DFT results

α-Al2O3 (R-3c), C on O's site next to interstitial Cu, charge 0, spin 1/2, about C1 symmetry, nucleus: Al with 5 O at 1.87 to 2.04 Å and 1 C at 1.97 Å, 3.55 Å from the atom with the most spin | PBEsol on HSE06 geometries (remark: the isotropic part lacks core polarization) | isotropic ²⁷Al hyperfine coupling a 41.6 MHz | axial ²⁷Al hyperfine coupling b (A∥ = a + 2b) 3.67 MHz
AlN (aluminum nitride), complex of an O dopant on a N site and a B dopant on an Al site, charge 0, spin 1/2, about Cs symmetry, nucleus: Al with 4 N at 1.87 to 1.92 Å, 3.09 Å from the atom with the most spin, mean of 2 alike | DD-PBE0 on HSE06 geometries (remark: the isotropic part lacks core polarization) | isotropic ²⁷Al hyperfine coupling a 15.2 MHz | axial ²⁷Al hyperfine coupling b (A∥ = a + 2b) 1.17 MHz